## amorphous SiO<sub>2</sub> surface with an OH density of 4.1 nm⁻², reaction O-H* + TiI4 → O-TiI3* + HI at a full inhibitor layer of (dimethylamino)trimethylsilane (bound by SiMe3(NMe2) + H* → SiC3H9* + C2H7N; 2.8 per nm²), less one molecule per cell,, simulation cell cross-section 1.45 nm²
r2SCAN+rVV10 results
remark: one patch of a glass that a learned potential made; the slab has a lower form
reacting H-I distance at the transition state: 1.88 Å
reacting Ti-O distance at the transition state: 1.98 Å
reacting O-H distance at the transition state: 1.26 Å
reacting Ti-I distance at the transition state: 3.89 Å